Calculated properties

compound & symmetry & system & functional & mean tensile surface stress (τ_11 + τ_22)/2 [N/m] \\
\hline
Mg2V4O9(10-1) surface & C2/c & outermost layer a half-occupied layer of O, subsurface a half-occupied layer of O and O & DFT-r2SCAN & 0.2 \\
Tl4Ta2S11(110) surface & P-1 & outermost layer TlS3, subsurface Tl & r2SCAN+rVV10 & 0.1 \\